TiWNi₂Si₂ (P2₁/m, no. 11) / DFT-HSE06 / theoretical Eg 0.00 eV
WTi₃Mo₂C₆ (C2/m, no. 12), (1 0 0) surface plane, film thickness 4.6 Å / DFT-r2SCAN / electron work function 4.08 eV
NiCuAl₂ (Fm-3m, no. 225), (1 1 0) surface plane, film thickness 10.3 Å / DFT-PBEsol / surface energy 1.49 J m-2
MgTa₂O₆ (P4₂/mnm, no. 136), point defect Sn_Ta, 1 of 8 replaced / vdW-DF-cx (remark: doubtful: it includes the strain energy of another functional's geometry) / substitutional energy 6.22 eV
Ti3ZnC2 (P63/mmc), Zr substituting for Ti (3-fold site), 1 in 24 / r2SCAN+SOC / density of states within about 0.4 eV of the Fermi energy 0.441 states/eV per atom
MgYPd2 (P4/mmm), (110) surface, 7.1 Å film / r2SCAN+D3(BJ) / electron work function 3.62 eV
Th3P4-type La₃Te₄, point defect S_Te, 1 of 16 replaced / DFT-r2SCAN / density of states within about 0.4 eV of the Fermi energy 0.781 states/eV per atom
CoCuSn₂ (P-6m2, no. 187), (11-20) surface plane, film thickness 6.0 Å / DFT-HSE06 / density of states within about 0.2 eV of the Fermi energy 0.420 states/eV per atom / spin polarization ratio near the Fermi energy 24.73 % / highest spin moment of any atom 1.784 Bohr magnetons
La₃Mn₂Sb₃O₁₄ (R-3m, no. 166) / TM / highest spin moment of any atom 4.463 Bohr magnetons
TaRhCu₃Ni (R3m, no. 160) / r2SCAN+rVV10 / theoretical Eg 0.00 eV
CrCuAl (P4/nmm, no. 129), (1 1 0) surface plane, film thickness 8.3 Å / DFT-r2SCAN / density of states within about 0.2 eV of the Fermi energy 0.540 states/eV per atom
YSc₆InN₈ (P4/mmm, no. 123), neutral point defect In_Sc (site 2 of 3), supercell size: 32 atoms / mBJ (remark: doubtful) / theoretical largest gap near EF 1.230 eV
KAg3CdC6N6 (P312), neutral H interstitial, 34-atom cell, from the pure elements / DFT-HSE06 / defect formation enthalpy ΔHf 1.64 eV
Mg₄AlGa₃Te₄Se₆ (Cm, no. 8) / rev-vdW-DF2 / ΔH_mix relative to Mg₂Ga₂Te₂Se₃ (P-3m1) and Mg₂Al₂Te₂Se₃ (P-3m1) -0.281 meV per atom
PtZn₄Ag₄ (Cm, no. 8) / vdW-DF3-opt2 (remark: doubtful: it includes the strain energy of another functional's geometry) / ΔH_mix relative to PtZn₈ (I4/mmm) and PtAg₈ (I4/mmm) -50.59 meV per atom
W₆P₅N (P-62m, no. 189) / rSCAN / density of states within about 0.4 eV of the Fermi energy 0.431 states/eV per atom
Zr₂PdS₄ (I4₁/amd, no. 141), neutral point defect Sᵢ, 28-atom simulation cell, with respect to the elemental phases / DFT-PBEsol / defect formation enthalpy ΔHf 0.61 eV
B₂PAs (I-42d, no. 122), (1 1 0) surface plane, film thickness 9.8 Å / HISS / theoretical minimum vertical band gap 2.389 eV
Sr₅Ca₃Si₄ (Pm, no. 6) / r2SCAN+D3(BJ) / theoretical largest gap near EF 0.643 eV / theoretical energy gap between occupied and unoccupied states 0.643 eV
NaNpCO₅ (Pmn2₁, no. 31), (1 0 0) surface plane, film thickness 9.7 Å / DFT-PBEsol / conduction band minimum below the vacuum level 2.84 eV
La₂NiPtO₆ (C2/m, no. 12), point defect Fe_Ni, 1 of 4 replaced / SOGGA (remark: not the ground state) / M_tot per cell 10 Bohr magnetons / highest spin moment of any atom 3.589 Bohr magnetons
Ta4Cr3 (Cmmm), W substituting for Ta (15-fold site), 1 in 16 / DFT-HSE06 / substitutional energy 0.64 eV
Mg₃PdGa₂Al₃ (P-62m, no. 189), (10-10) surface plane, film thickness 5.9 Å / rev-vdW-DF2 / density of states within about 0.2 eV of the Fermi energy 0.461 states/eV per atom
Mg₄MnPd₅ (P4/mmm, no. 123) / DFT-HSE06 (remark: not the ground state) / net magnetic moment μ 0.48 Bohr magnetons per atom